Computed values

## surface reaction SiH4* → SiH3* + H* over Mo(321) in the presence of 1.8 adsorbed acac groups per nm², 1.67 nm² cell, acac: acetylacetonate
optB88-vdW//rev-vdW-DF2 results
remark: the same calculation in rev-vdW-DF2 missed its lab check on clean surfaces' barriers; the layer has a lower arrangement that the search missed; the clean surface's value is doubtful; the clean surface's cell may differ in width
transition-state energy relative to that on the clean surface, both referenced to the gas phase: 0.52 eV

## hydroxylated α-Al2O3(0001) surface with 15.3 bridging OH groups per nm², N atom (in C12H29N3Ta; bonded to C and Ta) of the adsorbed product of the step O-H* + Ta(NtBu)(NEt2)3 → O-Ta(NtBu)(NEt2)2* + HNEt2, surface concentration Γ = 0.73 nm⁻²
r2SCAN ΔSCF on r2SCAN+rVV10 geometries results
remark: its lab check passed, but had no case like this; the product may have lower forms
N 1s core-level binding energy (CLBE, from the surface's pre-adsorption vacuum level, aligned to one measured peak): 400.32 eV

## α-quartz SiO2 in P3221, C on O's site next to P on Si's site, in its lowest form at each charge
DD-r2SCAN results
remark: not checked against measurements
ε(1+/0) − E_v: 5.08 eV
rate of change with pressure of E_T − E_V for the (+1/0) level: 10 meV/GPa
∂(E_CBM − ε(+1/0))/∂P: 119 meV/GPa

## a-In-Zn-O (cation ratio In:Zn = 2:1), O atom (neighbours In at 2.06 Å (which has 5 O), In at 2.17 Å (6 O), In at 2.20 Å (5 O), In at 2.27 Å (5 O); 2.39 Å from the defect) at an O vacancy holding one H (charge +1; as H on metal; the missing O was bonded to 4 In; nearest metals In at 1.9 Å, In at 2.1 Å, In at 2.4 Å, In at 2.6 Å and In at 3.3 Å)
r2SCAN results
remark: such values missed their lab check; a learned potential made the glass
¹⁷O C_Q: 2.14 MHz
asymmetry parameter of the nuclear quadrupole interaction: 0.15

## (0001)-oriented hexagonal La2O3 with a hydroxylated surface carrying 10.0 OH sites per nm², N atom (in C4H13HfN2O; bonded to 2 C and Hf; accepting an H bond from O; one of 2 alike) of the adsorbed product of the step O-Hf(NMe2)3* + H2O → O-Hf(NMe2)2(OH)* + HNMe2 (earlier: Hf(NMe2)4 binds at O-H and loses NMe2 as HNMe2), surface concentration Γ = 0.83 nm⁻²
HSE06 ΔSCF on r2SCAN+rVV10 geometries results
remark: not checked against measurements; one of several forms of this termination; the surface is metastable, as it has a lower form; the product may have lower forms; a little less sure, as it converged slowly
N 1s XPS chemical shift vs. N bonded to 2 C and one Hf in gaseous tetrakis(dimethylamido)hafnium: -2.03 eV

## fcc Al Σ3(111)[1-10] symmetric tilt GB (coherent twin) with Cu solute, dopant on Al site, 1.21 dopant atoms/nm²
r2SCAN results
remark: the solute's site lies off the boundary plane
nearest-neighbour Cu–Al spacing (minimum): 2.78 Å
additional expansion perpendicular to the boundary plane vs. the clean boundary: -0.01 Å

## Cd-substituted wurtzite ZnO (25% cation-site substitution), film orientation (0001), -3% biaxial strain, Zn36Cd12O48 simulation cell, one quasi-random structure
r2SCAN results
remark: not checked against measurements
longitudinal sound velocity v_33^D: 6.39 km/s

## ZrSiO4 (zirconium orthosilicate) in I4_1/amd, silicon vacancy complexed with a fluorine dopant on an oxygen site (V(Si)–F(O)), charge 0, spin 1/2, about Cs symmetry, nucleus: Si with 4 O at 1.62 to 1.63 Å, 3.38 Å from the atom with the most spin
HSE06 results
remark: the isotropic part lacks core polarization
isotropic ²⁹Si hyperfine parameter A_iso: 0.19 MHz
b(²⁹Si) (A∥ = a + 2b): -0.38 MHz

## BP (F-43m) with Be on 1.56% of the B sites (6.7×10²⁰ cm⁻³), periodic array of neutral dopants, at the undoped r2SCAN lattice, no spin-orbit coupling
LAK on r2SCAN geometries results
remark: not checked against measurements
VBM shift upon doping, with host-core alignment: 0.113 eV
spectral weight P_Km(k) of the valence band edge state: 93 %
beryllium character of the valence band edge: 2.4 %
energy shift of the bottom of the conduction band on doping, with the cores of the host atoms lined up: 0.045 eV
retained spectral weight at the conduction band minimum (CBM): 99 %
percentage contribution of beryllium to the conduction band minimum (CBM): 0.3 %

## amorphous multicomponent oxide with In, Ga and Zn cations in a mole ratio of 3:2:1, O atom (bonded to 3 In; 3.24 Å from the defect) at interstitial H (charge +1; as a hydroxyl; nearest metals In at 2.3 Å, In at 2.5 Å, In at 2.6 Å, Zn at 2.7 Å and In at 2.8 Å)
HSE06 on r2SCAN geometries results
remark: such values missed their lab check; a learned potential made the glass
¹⁷O C_Q: 5.47 MHz

## Ir (iridium) in Fm-3m, unsupported (111) film with a thickness of 3.11 nm, made, slab of 14 atomic layers, ordered F adlayer (7.8 atoms/nm²) on the top surface
r2SCAN results
remark: not checked against measurements
[E(slab + n F) − E(slab) − (n/2) E(F2)]/n without ZPE: -2.47 eV

## hexagonal germania, phosphorus dopant on a germanium site complexed with an aluminum dopant on a germanium site (P(Ge)–Al(Ge)), charge +1, spin 1/2, about C1 symmetry, nucleus: Al with 4 O at 1.69 to 1.85 Å, part of the defect, 1.85 Å from the atom with the most spin
HSE06 results
remark: HSE06, which gave the structure, may spread the hole too far; the isotropic part lacks core polarization
²⁷Al principal hyperfine constant A_ii (smallest in magnitude): -25.1 MHz
aluminum-27 A-tensor principal value ranked second by magnitude: -27.6 MHz
largest-magnitude principal component of A(²⁷Al): -28.4 MHz

## bare WC(0001), ending in W, ordered monolayer of the thiol C12H26S (R-SH → RS* + ½ H2, R = dodecyl), 3.9 molecules/nm², 2 per cell
BEEF-vdW on rev-vdW-DF2 geometries results
remark: this kind of calculation missed its lab check; such changes were mostly too negative
work function shift relative to the uncoated surface: -2.09 eV

## bulk GaF3 crystal in R-3c, etch reaction GaF3(s) + 3 CH3SH(g) → Ga(SCH3)3(g) + 3 HF(g)
rev-vdW-DF2//r2SCAN+rVV10 results
remark: only r2SCAN+rVV10 has a lab check's verdict
overall reaction energy, normalized per atom removed: 1.70 eV

## face-centered cubic gold, vacancy complexed with a substitutional rhenium atom (V(Au)–Re(Au)), at the energy minimum of the migration path
PBEsol results
on-site magnetic moment of the solute: 1.0 μ_B
defect-induced change in total magnetic moment: 1.5 μ_B

## a-In-Zn-O (cation ratio In:Zn = 1:1), Zn atom (with a share of the trapped electrons; neighbours O at 1.87, 1.94 and 2.05 Å; nearest metal In at 2.71 Å; 2.23 Å from the defect) at an O vacancy (charge 0; the missing O was bonded to 1 In and 3 Zn; nearest metals In at 1.5 Å, Zn at 1.9 Å, Zn at 2.2 Å, Zn at 2.9 Å and Zn at 3.3 Å)
HSE06 on r2SCAN geometries results
remark: such values missed their lab check; a learned potential made the glass
⁶⁷Zn quadrupole coupling C_Q (eQV_zz/h): -31.2 MHz
asymmetry parameter of the nuclear quadrupole interaction: 0.51

## a-Ga-Zn-O (cation ratio Ga:Zn = 2:1), O atom (bonded to 2 Ga and 1 Zn; 3.95 Å from the defect) at interstitial H (charge -1; as H on metal; nearest metals Ga at 1.5 Å, Zn at 2.2 Å, Ga at 2.7 Å, Ga at 3.2 Å and Zn at 3.7 Å)
r2SCAN results
remark: not checked against measurements; a learned potential made the glass; usually not the lowest form at this charge; without the cell's charged background, about 0.2 eV higher per unit of positive charge; with the core hole its sign may differ
O 1s binding energy shift without final-state effects, relative to the O average in the defect-free film: -0.55 eV
initial-state chemical shift of the O 1s XPS binding energy from the same atom's defect-free value: -0.33 eV

## Cu (copper) in Fm-3m, gallium as a solute on the (111) face, Ga dopant occupying a surface Cu lattice site in the middle of the terrace, one dopant per 7.6 Å step length, non-reconstructed (332) vicinal slab, 11.7 Å terraces, close-packed B-step with a triangular microfacet
PBEsol results
height relative to the unrelaxed terrace: 0.18 Å
nearest Ga–Cu separation: 2.52 Å

## aqueous-phase [Sn(C3H3O4)(H2O)3]+, distorted seesaw, singlet, ligand bound by 1 carboxyl O, protonated at carboxyl O; ligand, in any protonation state: malonate
B3LYP-D4/C-PCM with no outer waters results
tin–carboxyl oxygen bond length: 2.276 Å
length of the shortest Sn–OH₂ bond: 2.280 Å
longest Sn–OH2 bond length: 2.572 Å

## Ge(100)-(2×1), with one F on each dimer atom, etch step F2(g) → F (on a further Ge and a further Ge) + F (on the site's own Ge), with the surface's Ge-Ge parted (the first reaction of F2 near the Ge-Ge back bond of (*Ge)GeF3; once the site has reacted with 2 F2), 1.28 nm² cell
r2SCAN+rVV10 results
change in zero-point energy upon adsorption, before reaction: 0.03 eV
zero-point energy correction to the reaction energy relative to the separated reactants: 0.04 eV

## reaction Ru(CH3)Cp(CO)2* → Ru(CH3)(CO)2* + (Cp)* on Ru(0001) precovered with 6.3 CH3 per nm², A = 1.59 nm²
harmonic transition-state theory on rev-vdW-DF2 results
remark: this method missed its lab check on clean surfaces' barriers; the layer rearranges into a higher form than its reference, and a lower one may exist; the search may have missed a lower arrangement of the layer; a lower path may have been missed; only an estimate, as no saddle converged; may be too fast, as any rise to the separated fragments isn't counted
200 °C forward rate constant, log10(k/s⁻¹): -6.0
300 °C forward rate constant, log10(k/s⁻¹): -2.5
400 °C forward rate constant, log10(k/s⁻¹): 0.0
log10 of the reactive sticking coefficient at 300 °C, neglecting site blocking by the layer: -12.0

## clean (100) surface of MgO, Cl atom (bonded to Ta, and to Mg of the surface; one of 4 alike) of intact adsorbed TaCl5, surface concentration Γ = 0.71 nm⁻²
HSE06 ΔSCF on r2SCAN+rVV10 geometries results
remark: its lab check passed, but had no case like this; a bond of the surface opens
Cl 2p3/2 core-level binding energy (CLBE, from the surface's pre-adsorption vacuum level, aligned to one measured peak): 203.60 eV

## hydroxylated monoclinic HfO2(-111) surface (2.3 terminal OH/nm², 2.3 bridging OH/nm²), surface O atom (bonded to Hf, and to Hf of the adsorbate; level with the adsorbate-free surface's top heavy atom) beside the adsorbed product of the step O-H* + O-Hf(OtBu)3* → (O)2Hf(OtBu)2* + tBuOH (earlier: Hf(OtBu)4 binds at O-H and loses OtBu as tBuOH), surface concentration Γ = 0.76 nm⁻²
PBEsol ΔSCF on r2SCAN+rVV10 geometries results
remark: its lab check passed, but had no case like this; the product may have lower forms
O 1s core-level binding energy (CLBE, from the surface's pre-adsorption vacuum level, aligned to one measured peak): 534.63 eV
oxygen 1s core-electron binding energy shift (ΔCEBE) from the same level in the substrate: -0.72 eV

## Pt(c-CCHCHCHCH)(CH3)3* → Pt(CH3)3* + c-CCHCHCHCH* on Pt(111)
rev-vdW-DF2 results
remark: the saddle has no imaginary mode on a rigid slab
platinum-carbon distance in the activated complex (bond being broken): 2.79 Å
net atomic Bader charges summed over the adsorbate in the transition state: 0.22 e
E_ZPE(TS) − E_ZPE(IS): -0.01 eV